PBEsol predicts that Zn₂SnAs₃ (Cc, #9) has a density of states within about 0.4 eV of the Fermi energy of 0.381 states/eV per atom.